Computed values

We ran PBEsol on an As$_\text{Si}$ center (5-fold site) in LaIrSi$_{3}$ (I4mm, tetragonal) (on 1 of 15 sublattice sites) and found that its density of states within about 0.4 eV of the Fermi energy is 0.321 states/eV per atom.

We ran r2SCAN on an Ag$_\text{Ru}$ center (next to 8 Ru and 4 Ta) in ordered Ta$_{0.5}$Nb$_{0.5}$Ru$_{3}$ (P4/mmm, tetragonal) (on 1 of 24 sublattice sites) and found that its density of states within about 0.4 eV of the Fermi energy is 1.026 states/eV per atom.

We ran r2SCAN on orthorhombic TiNiSi (Pnma) (remark: doubtful: the average over energy may be far from the value at the Fermi level itself, and can even change the other way) and found that its density of states within about 0.4 eV of the Fermi energy is 0.480 states/eV per atom.

When a neutral In$_\text{i}$ center in ordered In$_{0.75}$Ga$_{0.25}$As$_{0.5}$Sb$_{0.5}$ (Pm, monoclinic) (simulation box of 32 atoms) is calculated with r2SCAN, the density of states within about 0.4 eV of the Fermi energy is 0.376 states/eV per atom.

When Ge substituting for As (8-fold site) in Zn4ZrP2As2 (P4/mmm) (12.5% Ge) is calculated with LDA, the density of states within about 0.4 eV of the Fermi energy is 0.189 states/eV per atom.

We ran revPBE on a Na$_\text{Sr}$ center in ordered Ba$_{0.5}$Sr$_{0.5}$Ga$_{1.5}$Al$_{0.5}$ (P3m1, trigonal) (on 1 of 4 sublattice sites) and found that its density of states within about 0.4 eV of the Fermi energy is 0.562 states/eV per atom.

We ran PBEsol on ReCoP (Pnma) and found that its density of states within about 0.4 eV of the Fermi energy is 0.792 states/eV per atom.

We ran LDA on VPtS$_{4}$ (P-3m1, trigonal) and found that its density of states within about 0.4 eV of the Fermi energy is 0.472 states/eV per atom, its spin polarization near E$_{F}$ is 53.08 % and its largest on-site spin moment is 1.015 μ_B.